Compound & Space group & Case & Method & Surface energy [J/m²] \\
\hline
CaBe2Te3 & Cc, No. 9 & (001)-oriented surface & r2SCAN & 0.28 \\
Ni5Rh4 & I4/mmm, No. 139 & (100)-oriented surface & LDA & 2.82 \\
arsenopyrite-type RhP2 & P21/c, No. 14 & (100)-oriented surface & r2SCAN & 1.18 \\
NaBa3Ru2O9 & P63/mmc & (0001) surface & r2SCAN & 0.63 \\
Ta3Zn2N & P4132, No. 213 & (310)-oriented surface & r2SCAN & 2.70 \\
Fe6Zn2C & P4/mmm, No. 123 & (112)-oriented surface & r2SCAN & 2.12 \\
VMnGa5 & Cmmm, No. 65 & (130)-oriented surface & r2SCAN & 1.29 \\
SnSeS & P3m1 & (10-13) surface & r2SCAN+rVV10 & 0.36 \\
ordered Mg0.2Cd0.8Se & P3m1, No. 156 & (11-21)-oriented surface & r2SCAN & 0.42 \\
NbN & P-62m & (11-22) surface & r2SCAN & 2.54 \\
KCuZrTe3 & Cmcm, No. 63 & (010)-oriented surface & r2SCAN & 0.24 \\
Fe4CoSi & P4/mmm & (102) surface & r2SCAN & 2.40 \\
CaRhSi2 & Cmcm & (131) surface & r2SCAN & 1.10 \\
PdTeCl2 & P-1, No. 2 & (111)-oriented surface & r2SCAN+rVV10 & 0.27 \\
Sr2CaSn5 & Cmcm, No. 63 & (110)-oriented surface & r2SCAN & 0.51 \\
Si2BP & Pna21, No. 33 & (120)-oriented surface & r2SCAN & 1.40 \\
PrGeO & R-3m & (10-10) surface & r2SCAN & 1.13 \\
Ta3Nb & Fm-3m & (100) surface & r2SCAN+rVV10 & 2.93 \\
MnO2 & I4/m, No. 87 & (110)-oriented surface & r2SCAN+U & 0.96 \\
NbCuGe & P4/nmm, No. 129 & (111)-oriented surface & r2SCAN & 1.54 \\
ordered Mg0.75Zn0.25O & Pmn21, No. 31 & (230)-oriented surface & r2SCAN+rVV10 & 1.59 \\
IrO2 & P42/mnm, No. 136 & (210)-oriented surface & r2SCAN & 2.12 \\
MoIr3 & P63/mmc & (10-10) surface & r2SCAN & 3.06 \\
ScFe3Si2 & Pmmn, No. 59 & (100)-oriented surface & r2SCAN & 2.23 \\